Simulation summary

crystal & space group & case & theory & remark & result \\
\hline
CoIn$_6$ & P4/mmm & Ga substitutional on In ($\mathrm{Ga_{In}}$) (site 1 of 3), site fraction 1/24 & vdW-DF3-opt2 & doubtful: it includes the strain energy of another functional's geometry & substitution energy 0.03 eV \\
Cs$_3$LaI$_6$ & P4$_2$/m & Br substitutional on I ($\mathrm{Br_{I}}$) (5-fold site), site fraction 1/24 & HSE06 hybrid DFT & - & lattice parameter a 10.77 Å; length of lattice vector c 8.922 Å; average distance from the dopant site to its nearest neighbor 2.915 Å; ΔV/V (per-atom volumes) -0.289 % \\
SnSi$_2$N$_4$ & P2$_1$/m & - & MACE-MPA-0 (machine-learned potential) & - & average volume per atom 12.6 Å³ per atom \\
In2Ga2SnO8 & C2/m & neutral O vacancy (next to 3 Ga and 1 In), 39-atom cell & r2SCAN meta-GGA & - & mean radial shift ⟨Δr⟩ of the defect's first neighbours (negative if inward) -0.049 Å; maximum host-atom displacement Δr$_{max}$ 0.544 Å \\
Hf$_3$Pd$_5$(110) surface & P4/mmm & film 4.8 angstroms in thickness & MACE-MPA-0 (machine-learned potential) & - & surface energy γ 1.38 J/m^2 \\
NiAs-type SnCu & - & Pd substitutional on Sn ($\mathrm{Pd_{Sn}}$), 25% Pd-doped & vdW-DF-C09 & - & density of states within about 0.4 eV of the Fermi energy 0.436 states/eV per atom \\
SrMgSe$_2$ & R$\bar{3}$m & - & PET-MAD-S 1.6 (machine-learned potential) & - & incompressibility 55 GPa \\
Li3AcAs2 & C2/m & - & HSE06 hybrid DFT & - & average volume per atom 20.3 Å³ per atom \\
InGeBr$_3$ & R$\bar{3}$ & - & DFT (PBEsol) & - & lowest zone-center optical phonon frequency (negative if imaginary) 28.46 cm-1 \\
In$_3$Al$_2$P$_4$As & C2 & - & mTASK & - & hole conductivity effective mass (directional harmonic mean) 0.293 mₑ \\
ordered YAs$_{0.75}$Sb$_{0.25}$ & Cmmm & neutral Y monovacancy ($\mathrm{V_{Y}}$) (next to 5 As and 1 Sb), 32-atom supercell, referenced to the pure elements & rMS-RPBEl & doubtful: it includes the strain energy of another functional's geometry & formation enthalpy 5.91 eV \\
CaAuBi & Cmc2$_1$ & Cd substitutional on Au ($\mathrm{Cd_{Au}}$), site fraction 1/8 & optPBE-vdW & doubtful: it includes the strain energy of another functional's geometry & substitution energy 0.84 eV \\
BaSrTiSnO$_6$ & F$\bar{4}$3m & - & AM05+U & - & Debye temperature (elastic) 565.7 K \\
rock-salt PbTe & Fm-3m & Ru substituting for Pb, 1 in 16 & r2SCAN meta-GGA & - & lattice parameter a 6.494 Å; mean distance between the dopant and its 6 nearest neighbours 2.789 Å; ΔV/V (per-atom volumes) -1.971 % \\
ZnVO$_3$(001) surface & P$\bar{1}$ & film 10.0 angstroms in thickness & r2SCAN+rVV10 & - & maximum atom-resolved spin moment 0.802 μB \\
In$_2$Ga$_5$Sb$_7$ & R3m & - & HISS & - & computed widest gap in the density of states around E$_F$ 0.518 eV; computed highest occupied to lowest unoccupied eigenvalue gap 0.518 eV \\
PdNi$_4$ & I4/m & - & HSE03 & - & computed band gap 0.00 eV \\
CdHgOSe(100) surface & Pca2$_1$ & film 10.0 angstroms in thickness & r2SCAN meta-GGA & - & surface energy γ 0.37 J/m^2 \\
UCo$_2$Si$_2$ & Fmmm & - & DFT-LDA & - & density of states within about 0.4 eV of the Fermi energy 1.774 states/eV per atom; maximum atom-resolved spin moment 1.130 μB \\
TaVSi$_2$As$_2$ & P4mm & - & DFT (PBEsol) & - & lattice parameter a 3.424 Å; length of lattice vector c 7.631 Å \\
SrLa$_2$(110) surface & I4/mmm & film 10.6 angstroms in thickness & HSE06 hybrid DFT & - & computed band gap 0.00 eV \\
IrAu$_2$Zn$_5$ & C2/m & neutral Zn monovacancy ($\mathrm{V_{Zn}}$) (next to 4 Ir and 8 Zn), supercell of 32 atoms & vdW-DF2 & - & density of states within about 0.4 eV of the Fermi energy 0.274 states/eV per atom \\
Cr$_3$Al$_4$ & I4/mmm & neutral Cr monovacancy ($\mathrm{V_{Cr}}$) (8-fold site), supercell of 35 atoms & r2SCAN+rVV10 & - & density of states within about 0.4 eV of the Fermi energy 0.470 states/eV per atom; spin polarization near E$_F$ -18.35 %; total spin magnetic moment of the cell 9.071 μB; maximum atom-resolved spin moment 2.448 μB \\
MoReS$_3$Te & Pmn2$_1$ & free-standing 2D crystal, 1L nanosheet & r2SCAN+D3(BJ) & doubtful & workfunction 4.69 eV \\